According to r2SCAN, Sr2PtCoSi2 (P-4m2, tetragonal) (under biaxial strain of -0.8% in the (001) plane) has a strain normal to the (001) plane of 1.124 %.
According to r2SCAN, IrPtNi3Al5 (P4mm, tetragonal) (under biaxial strain of +1.2% in the (001) plane) has a strain normal to the (001) plane of -1.514 %.
According to r2SCAN, CaFeNiSi2 (I-4m2, tetragonal) (under biaxial strain of -2% in the (001) plane) has a strain normal to the (001) plane of 1.644 %.
According to r2SCAN, NbAlMo6 (P4/mmm, tetragonal) (under biaxial strain of +1.5% in the (001) plane) has a strain normal to the (001) plane of -1.425 %.